Crystal	Space group	Method	Remark	Total Fermi surface area, summed over both spins [Å⁻²]	Average carrier speed at the Fermi level [×10⁵ m/s]	N(EF) [states/(eV atom)]
MgPd5P	P4/mmm	TASK	not checked against measurements	16.9	7.19	0.236
B11 TiCu	-	r²SCAN with spin–orbit coupling	not checked against measurements	27.2	4.27	0.592